Calculations on Zn2TeO5 in C2/c with r2SCAN yield a gap slope with pressure of 38.7 meV/GPa, a calculated gap slope with log volume of -5.79 eV, a calculated least direct gap slope with log volume of -5.77 eV and a hydrostatic bulk modulus of 150 GPa.
Calculations on CdMnBr4 in P2/m with r2SCAN+U+rVV10 yield a mean electron effective mass of 0.38 electron masses.
With r2SCAN+rVV10 shifted to the HSE06 gap, we obtain for Li2BeSiTe4 in I-4 a refractive index at 589 nm (across c) of 2.77 and a refractive index at 589 nm (along c) of 2.80.
With HSE06, we obtain for Ca6Co3RhO12 in P-1 a calculated least direct gap of 0.89 eV.
Calculations on WFeRuZn in F-43m with r2SCAN+SOC yield a magnetic anisotropy constant of -1.66 MJ/m³ and a magnetic anisotropy energy of -0.56 meV per magnetic atom.
With r2SCAN, we obtain for AuZn2 in Cmcm a mean Bader charge (Au) of -0.81 e and a mean Bader charge (Zn) of 0.40 e.
With r2SCAN, we obtain for TiNi2Si3 in I4/mmm a unscreened plasma energy of free electrons of 3.29 eV, a least unscreened plasma energy over polarisations of 2.09 eV, a lowest plasmon of 19.34 eV, a sunlight absorbed by an opaque piece of 45 %, a daylight through a 10 nm film of 20 % and a width of hyperbolic range of 0.00 eV.
With r2SCAN, we obtain for tetragonal Heusler Rh2MnSb a mean Bader charge (Rh) of -0.63 e, a mean Bader charge (Mn) of 0.87 e and a mean Bader charge (Sb) of 0.39 e.